First-principles data

Compound	System	Theory	Remark	XPS chemical shift of Ru 3d5/2 from the substrate component [eV]	Initial-state term of ΔE$_{B}$(Ru 3d5/2) relative to the substrate line [eV]	Final-state (screening) contribution to the Ru 3d5/2 binding energy shift from the substrate line [eV]
bare RuAl(110)	surface Ru atom (bonded to 6 Al and 4 Ru, and to Si of the adsorbate; 0.1 Å above the adsorbate-free surface's top heavy atom; one of 2 alike) beside intact adsorbed SiF2, coverage 1.00 per nm²	r²SCAN ΔSCF on r²SCAN+rVV10 geometries	its lab check passed, but had no case like this	0.07	0.09	-0.02